Within DFT-r2SCAN, the MnRh<sub>5</sub>In<sub>4</sub>(110) surface [P4/mmm] (thickness t = 4.5 Å) is found to have a net moment of 0.50 μB/atom.
the MnSn<sub>4</sub>Te<sub>5</sub>(110) surface [I4] (thickness t = 6.9 Å) was studied in HSE12s (remark: not the ground state), where its net moment equals 0.50 μB/atom.